TaMn4Al (F-43m) was studied in r2SCAN meta-GGA, where its partial DOS of Ta 5d states at EF per eV and Ta atom equals 0.53, its partial DOS of Mn 3d states at EF per eV and Mn atom equals 0.79 and its partial DOS of Al 3p states at EF per eV and Al atom equals 0.29.
Within r2SCAN meta-GGA, Fe1 Sc2 (I4/mmm, No. 139) is found to have a partial DOS of Sc 3d states at EF per eV and Sc atom of 0.21 and a partial DOS of Fe 3d states at EF per eV and Fe atom of 0.14.
Within r2SCAN meta-GGA, Ni7 P3 (R-3, No. 148) is found to have a partial DOS of Ni 3d states at EF per eV and Ni atom of 0.42 and a partial DOS of P 3p states at EF per eV and P atom of 0.27.
Ba1 Mn1 Se3 (P63/mmc, No. 194) was studied in r2SCAN+rVV10, where its partial DOS of Ba 5d states at EF per eV and Ba atom equals 0.034, its partial DOS of Mn 3d states at EF per eV and Mn atom equals 0.091 and its partial DOS of Se 4p states at EF per eV and Se atom equals 0.085.
C1 Ti1 Zr1 (C2/m, No. 12) was studied in r2SCAN meta-GGA, where its partial DOS of Zr 4d states at EF per eV and Zr atom equals 0.72, its partial DOS of Ti 3d states at EF per eV and Ti atom equals 1.00 and its partial DOS of C 2p states at EF per eV and C atom equals 0.069.
Within r2SCAN meta-GGA, Au1 Si1 Y2 (P21/m, No. 11) is found to have a partial DOS of Y 4d states at EF per eV and Y atom of 1.10, a partial DOS of Au 5d states at EF per eV and Au atom of 0.066 and a partial DOS of Si 3p states at EF per eV and Si atom of 0.19.
Within r2SCAN meta-GGA, Ni2In-type MnFeGe is found to have a partial DOS of Mn 3d states at EF per eV and Mn atom of 0.48, a partial DOS of Fe 3d states at EF per eV and Fe atom of 0.63, a partial DOS of Ge 4s states at EF per eV and Ge atom of 0.043 and a partial DOS of Ge 4p states at EF per eV and Ge atom of 0.19.
Cu1 Ni2 Rh3 (C2/c, No. 15) was studied in r2SCAN meta-GGA, where its partial DOS of Ni 3d states at EF per eV and Ni atom equals 1.23, its partial DOS of Rh 4d states at EF per eV and Rh atom equals 1.24 and its partial DOS of Cu 3d states at EF per eV and Cu atom equals 0.30.
Fe4 Ru1 W1 (F-43m, No. 216) was studied in r2SCAN meta-GGA, where its partial DOS of W 5d states at EF per eV and W atom equals 1.07, its partial DOS of Fe 3d states at EF per eV and Fe atom equals 0.88 and its partial DOS of Ru 4d states at EF per eV and Ru atom equals 1.21.
Cu1 Rh2 Ta1 (P4/mmm, No. 123) was studied in r2SCAN meta-GGA, where its partial DOS of Ta 5d states at EF per eV and Ta atom equals 0.22, its partial DOS of Rh 4d states at EF per eV and Rh atom equals 0.10 and its partial DOS of Cu 3d states at EF per eV and Cu atom equals 0.045.
Mg1 O12 Rh3 Sr4 (Im-3m, No. 229) was studied in r2SCAN meta-GGA, where its partial DOS of Sr 4d states at EF per eV and Sr atom equals 0.062, its partial DOS of Rh 4d states at EF per eV and Rh atom equals 1.10 and its partial DOS of O 2p states at EF per eV and O atom equals 0.20.
Within r2SCAN meta-GGA, Al8 B1 Ir4 (I41/acd, No. 142) is found to have a partial DOS of Ir 5d states at EF per eV and Ir atom of 0.28, a partial DOS of Al 3p states at EF per eV and Al atom of 0.28 and a partial DOS of B 2p states at EF per eV and B atom of 0.21.
Ni1 O16 Pt12 (P-1, No. 2) was studied in r2SCAN+U, where its partial DOS of Ni 3d states at EF per eV and Ni atom equals 0.007, its partial DOS of Pt 5d states at EF per eV and Pt atom equals 0.44 and its partial DOS of O 2p states at EF per eV and O atom equals 0.23.
quadruple perovskite PrCu3Ru4O12 was studied in r2SCAN+U, where its partial DOS of Pr 5d states at EF per eV and Pr atom equals 0.059, its partial DOS of Cu 3d states at EF per eV and Cu atom equals 0.040, its partial DOS of Ru 4d states at EF per eV and Ru atom equals 0.98 and its partial DOS of O 2p states at EF per eV and O atom equals 0.11.
ordered Ta0.5Nb0.5Sn2 (I4/mcm, No. 140) was studied in r2SCAN meta-GGA, where its partial DOS of Ta 5d states at EF per eV and Ta atom equals 0.90, its partial DOS of Nb 4d states at EF per eV and Nb atom equals 0.60, its partial DOS of Sn 5s states at EF per eV and Sn atom equals 0.025 and its partial DOS of Sn 5p states at EF per eV and Sn atom equals 0.22.
Within r2SCAN meta-GGA, Rh1 Zn1 (C2/m, No. 12) is found to have a partial DOS of Rh 4d states at EF per eV and Rh atom of 0.53 and a partial DOS of Zn 3d states at EF per eV and Zn atom of 0.012.
Within r2SCAN meta-GGA, Ge1 Pt1 Si1 Y2 (C2/m, No. 12) is found to have a partial DOS of Y 4d states at EF per eV and Y atom of 0.85, a partial DOS of Pt 5d states at EF per eV and Pt atom of 0.28, a partial DOS of Ge 4s states at EF per eV and Ge atom of 0.016, a partial DOS of Ge 4p states at EF per eV and Ge atom of 0.19 and a partial DOS of Si 3p states at EF per eV and Si atom of 0.28.
Au2 Ba1 Zn1 (R-3m, No. 166) was studied in r2SCAN meta-GGA, where its partial DOS of Ba 5d states at EF per eV and Ba atom equals 0.58, its partial DOS of Au 5d states at EF per eV and Au atom equals 0.048 and its partial DOS of Zn 3d states at EF per eV and Zn atom equals 0.005.
Au8 Ga2 Zn3 (Cmmm, No. 65) was studied in r2SCAN meta-GGA, where its partial DOS of Au 5d states at EF per eV and Au atom equals 0.078, its partial DOS of Zn 3d states at EF per eV and Zn atom equals 0.006, its partial DOS of Ga 4s states at EF per eV and Ga atom equals 0.098 and its partial DOS of Ga 4p states at EF per eV and Ga atom equals 0.41.
Within r2SCAN meta-GGA, Pd1 Se2 Y3 (Fddd, No. 70) is found to have a partial DOS of Y 4d states at EF per eV and Y atom of 0.76, a partial DOS of Pd 4d states at EF per eV and Pd atom of 0.15 and a partial DOS of Se 4p states at EF per eV and Se atom of 0.067.
Within r2SCAN+rVV10, Ba2 Ga1 Ge1 Te5 (Cmc21, No. 36) is found to have a partial DOS of Te 5p states at EF per eV and Te atom of 0.47.
Within r2SCAN meta-GGA, HfVIr (Imma) is found to have a partial DOS of Hf 5d states at EF per eV and Hf atom of 0.44, a partial DOS of V 3d states at EF per eV and V atom of 0.82 and a partial DOS of Ir 5d states at EF per eV and Ir atom of 0.29.
Cr4 Cu3 Mg1 O12 (Im-3, No. 204) was studied in r2SCAN+U, where its partial DOS of Cu 3d states at EF per eV and Cu atom equals 0.088, its partial DOS of Cr 3d states at EF per eV and Cr atom equals 1.25 and its partial DOS of O 2p states at EF per eV and O atom equals 0.38.
Al2 Au1 Pd2 (P4/mbm, No. 127) was studied in r2SCAN meta-GGA, where its partial DOS of Pd 4d states at EF per eV and Pd atom equals 0.19, its partial DOS of Au 5d states at EF per eV and Au atom equals 0.11 and its partial DOS of Al 3p states at EF per eV and Al atom equals 0.33.
B6 Fe2 La1 (Immm, No. 71) was studied in r2SCAN meta-GGA, where its partial DOS of La 5d states at EF per eV and La atom equals 0.17, its partial DOS of La 4f states at EF per eV and La atom equals 0.094, its partial DOS of Fe 3d states at EF per eV and Fe atom equals 0.75 and its partial DOS of B 2p states at EF per eV and B atom equals 0.12.
Within r2SCAN+U, TiO (Pm) is found to have a partial DOS of Ti 3d states at EF per eV and Ti atom of 0.13 and a partial DOS of O 2p states at EF per eV and O atom of 0.014.
Ni7Ge (Fm-3m) was studied in r2SCAN meta-GGA, where its partial DOS of Ni 3d states at EF per eV and Ni atom equals 0.88, its partial DOS of Ge 4s states at EF per eV and Ge atom equals 0.038 and its partial DOS of Ge 4p states at EF per eV and Ge atom equals 0.16.
CaLaCo (Cmcm) was studied in r2SCAN meta-GGA, where its partial DOS of Ca 3d states at EF per eV and Ca atom equals 0.63, its partial DOS of La 5d states at EF per eV and La atom equals 0.66, its partial DOS of La 4f states at EF per eV and La atom equals 0.054 and its partial DOS of Co 3d states at EF per eV and Co atom equals 0.34.
Within r2SCAN+rVV10, Ba2 Ge1 Se5 Te1 (Cmc21, No. 36) is found to have a partial DOS of Ba 5d states at EF per eV and Ba atom of 0.030, a partial DOS of Ge 4s states at EF per eV and Ge atom of 0.097, a partial DOS of Ge 4p states at EF per eV and Ge atom of 0.099, a partial DOS of Te 5s states at EF per eV and Te atom of 0.007, a partial DOS of Te 5p states at EF per eV and Te atom of 0.27 and a partial DOS of Se 4p states at EF per eV and Se atom of 0.087.
Within r2SCAN meta-GGA, N4 Pd1 Ti6 (Cmcm, No. 63) is found to have a partial DOS of Pd 4d states at EF per eV and Pd atom of 0.24, a partial DOS of Ti 3d states at EF per eV and Ti atom of 0.65 and a partial DOS of N 2p states at EF per eV and N atom of 0.064.
Within r2SCAN meta-GGA, Mg2 N1 Rh6 (Fm-3m, No. 225) is found to have a partial DOS of Rh 4d states at EF per eV and Rh atom of 0.80 and a partial DOS of N 2p states at EF per eV and N atom of 0.17.
Y2Zr4Zn3N3 (C2/c) was studied in r2SCAN meta-GGA, where its partial DOS of Y 4d states at EF per eV and Y atom equals 0.50, its partial DOS of Zr 4d states at EF per eV and Zr atom equals 0.55, its partial DOS of Zn 3d states at EF per eV and Zn atom equals 0.010 and its partial DOS of N 2p states at EF per eV and N atom equals 0.094.